{"formula": "MoWFe2Ga4Ge4", "sg": "I-42m", "xc": "PBE", "D(E) averaged from about 0.4 eV below to about 0.4 eV above EF [states/eV per atom]": 0.546, "spin polarization near EF [%]": -23.68, "maximum local spin moment [Bohr magnetons]": 1.704}